* α-cristobalite SiO2(101) with 4.9 single silanols per nm², reaction O-VO(OiPr)2* → O-VHO(OiPr)* + Me2C=O (β-hydride elimination; following O-H* + VO(OiPr)3 → O-VO(OiPr)2* + iPrOH; the grafted V is bonded to one O of the surface), 1.63 nm² cell: transition-state theory on rev-vdW-DF2//r²SCAN+rVV10 (remark: not checked against measurements; the products lie above the transition state) log₁₀ of the first-order rate constant for barrier crossing at 100 °C, in s⁻¹ -11.9, log₁₀ of the first-order rate constant for barrier crossing at 200 °C, in s⁻¹ -6.6, log₁₀ of the first-order rate constant for barrier crossing at 300 °C, in s⁻¹ -3.2, log₁₀ of the first-order rate constant for barrier crossing at 400 °C, in s⁻¹ -0.7